| Crystal | Case | Method | Remark | (0/-) defect level below the bottom of the conduction band [eV] | (-/2-) defect level below the bottom of the conduction band [eV] | (0/2-) defect level above the top of the valence band [eV] | (0/-) defect level above the top of the valence band [eV] | (-/2-) defect level above the top of the valence band [eV] |
|---|---|---|---|---|---|---|---|---|
| O interstitial in amorphous InGaZnO4 (cooling rate 270 K/ps) | per-site values, averaged | HSE06 (relaxed in HSE06) | a learned potential made the glass; not checked against measurements, and a related check on crystals missed | 0.80 | 1.35 | 1.46 | 1.73 | 1.19 |